First-principles data

r2SCAN predicts that Ba2AuZn5 (Cmcm) has a resistivity times mean free path along worst axis of 38.7 ×10⁻¹⁶ Ω m². r2SCAN predicts that FeLaC2 (Cc) has a shear modulus of 82.9 GPa, a Young's modulus of 207 GPa, a Poisson ratio of 0.25, a density of 6.50 g/cm³, a hydrostatic bulk modulus of 136 GPa and a universal anisotropy index of 0.16. r2SCAN predicts that Zn8Ag6Sc (R-3) has a permittivity at 633 nm (ε1) of -18 and a permittivity at 633 nm (ε2) of 21. r2SCAN predicts that RuCaF6 (P312) has a field gradient Vzz (Ca) of -1.40 ×10²¹ V/m², a field gradient's asymmetry (Ca) of 0.20, a quadrupole coupling size (Ca) of 1.38 MHz, a highest NQR line (Ca) of 0.294 MHz, a field gradient Vzz (Ru) of 24.8 ×10²¹ V/m² and a field gradient's asymmetry (Ru) of 0.05.